Computed values

Formula & Space group & Case & Functional & Remark & Result \\
\hline
LaScN2 & R3m & - & HSE03 & - & calculated minimum vertical band gap 0.606 eV \\
Al & P6/mmm & - & MACE-MPA-0 (machine-learned potential) & - & lowest ω_opt(Γ) (< 0 if imaginary) -66.58 cm-1 \\
ordered Cd0.75Zn0.25Se & P-43m & - & LAK & - & calculated minimum vertical band gap 1.548 eV \\
Ru3Al5 & P2/m & - & r2SCAN meta-GGA & - & electron-phonon mass enhancement parameter λ 0.483; average distance an electron travels between collisions at 300 K 4.775 nm \\
GdPd2In & Fm-3m & +2% biaxial strain in the (001) plane, other dimensions held & r2SCAN meta-GGA & - & electronic DOS in a window of about ±0.2 eV centered on the Fermi energy 0.543 states/eV per atom; ⟨v_F⟩ 6.568 10⁵ m/s; spin polarisation of the electronic states near the Fermi level 1.68 %; largest on-site spin moment 7.123 μ_B; strain energy E_s 10.77 meV/atom; mean in-plane stress σ_∥ (positive = tensile) 4.223 GPa \\
layered perovskite Rb2MgF4 & - & - & MACE-MPA-0 (machine-learned potential) & - & average volume per atom 17.1 Å^3/atom \\
YCd2BiO6 & R3 & - & HSE06 hybrid DFT & - & calculated bandgap 2.70 eV \\
Mo3TeS8 & R-3m & - & rVV10 & doubtful: the cell and its end members may not have kept one structure & ΔH_mix relative to TeS2 (R-3m) and MoS2 (R-3m) 144.5 meV/atom \\